Simulation summary

Task: estimate the ωB97X-D3(BJ) result for the reactant complex of the gas-phase ligand exchange TaI5 + Al(N(CH3)2)3 → Ta(N(CH3)2)I4 + Al(N(CH3)2)2I (singlet).
Answer: r(Ta–I) of the scissile bond 2.66 Å, Mayer bond order of the Ta–I bond broken in the reaction 1.14, r(Al–N) of the scissile bond 1.79 Å, Mayer bond order of the Al–N bond broken in the reaction 1.10, Ta-N bond distance (bond that forms during the reaction) 4.14 Å and Ta-N Mayer bond order (bond formed by the reaction) 0.02

Q: What does ωB97X-D3(BJ) give for the gas-phase insertion reaction of GeH2 with TaI5 giving Ta(GeH2I)I4?
A: The r(Ta–I) of the reacting bond in the first reactant is 2.61 Å, the BO_Mayer(Ta–I) of the reacting bond in reactant 1 is 1.26 and the first reactant's Hirshfeld charge on tantalum is 0.34 e.